{"formula": "InGaZnO₄ (amorphous, low density, 5.24 g/cm³)", "case": "O atom (bonded to 2 In and 1 Zn; 3.06 Å from the defect) at interstitial H (charge -1; as H on metal; nearest metals Ga at 1.6 Å, In at 2.7 Å, Ga at 2.7 Å, Ga at 2.9 Å and Zn at 2.9 Å)", "xc": "r2SCAN", "remark": "not checked against measurements; a learned potential made the glass; usually not the lowest form at this charge; without the cell's charged background, about 0.2 eV higher per unit of positive charge; with the core hole its sign may differ", "O 1s binding energy shift in the initial-state approximation, relative to the O mean in the pristine film [eV]": -0.21, "initial-state O 1s core-level binding energy shift relative to the same atom in the defect-free structure [eV]": -0.11}